Calculated properties

At the rev-vdW-DF2 level, CH3N(CH)NH2* dissociation into CH3NCH* and NH2* on Ru(0001) (remark: not checked against measurements) shows a surface reaction energy ΔE, each adsorbate in its own cell of -1.66 eV. At the RPBE//rev-vdW-DF2 level, the reaction Mo(acac)2* + O* → Mo(acac)* + CH3C(O)2CHC(CH3)O* on Mo(110) (acac: acetylacetonate) (remark: this method puts whole depositions too far uphill) shows a surface reaction energy ΔE, each adsorbate in its own cell of 1.09 eV. At the optB88-vdW//r²SCAN+rVV10 level, the reaction O-H* + MoCl5 → O-MoCl4* + HCl at a full inhibitor layer of bis(dimethylamino)dimethylsilane (bound by SiMe2(NMe2)2 + H* → SiC4H12N* + C2H7N; 0.7 per nm²) on amorphous SiO2 with a methylated surface, used as a model of SiOCH, having 2.8 Si-CH3 and 1.4 OH per square nanometer (A = 1.45 nm² per cell) (remark: not checked against measurements; one patch of a glass that a learned potential made; the slab may have a lower form) shows a ΔEr for forming the adsorbed products from the non-interacting reactants of 0.42 eV and a ΔE_rxn (separated reactants → separated products) of 0.75 eV.